Simulation summary

compound, space group, system, functional, E_f [eV]
Sc2Ga3Al3N8, Pm, "neutral N vacancy (next to 1 Al and 3 Sc), 32-atom cell, from the pure elements", GGA-PBEsol, 4.52